Simulation summary

Q: What does DD-RSH-CAM give for the Li_Zn defect in ordered Mg₀.₁₂₅Zn₀.₈₇₅Se (space group #216) (chemically ordered alloy, 4b site, 4 Se neighbors, mean bond length 2.47 Å)?
A: The shortest Li–Se separation, defect charge +1 is 2.35 angstrom, the displacement of Li from the lattice site in charge state +1 is 0.51 angstrom, the shortest Li–Se separation, defect charge -1 is 2.46 angstrom and the displacement of Li from the lattice site in charge state -1 is 0.02 angstrom.